Computed values

DD-PBE0 on HSE06 geometries gives Nb on Ga's site in wurtzite GaN (P63mc) (charge +1, spin 1/2, about C1 symmetry, nucleus: Nb with 4 N at 1.98 to 2.05 Å, part of the defect and with the most spin) (remark: not checked against measurements) a CQ(⁹³Nb) of -66.7 MHz.
DD-PBE0 on HSE06 geometries predicts that the Nb–Cl complex (Nb_Zr–Cl_O) in m-zirconium(IV) oxide (charge +1, spin 1/2, on the O site with 3 Zr at a mean 2.09 Å, about C1 symmetry, nucleus: Nb with 6 O at 2.03 to 2.20 Å and 1 Cl at 2.37 Å, part of the defect and with the most spin) (remark: not checked against measurements) has a CQ(⁹³Nb) of 72.3 MHz.
DD-PBE0 on HSE06 geometries predicts that the vacancy–Nb complex (V_O–Nb_Hf) in m-hafnium(IV) oxide (charge +2, spin 1/2, on the O site with 3 Hf at a mean 2.08 Å, about C1 symmetry, nucleus: Nb with 6 O at 1.92 to 2.24 Å, part of the defect and with the most spin) (remark: not checked against measurements) has a CQ(⁹³Nb) of 80.0 MHz.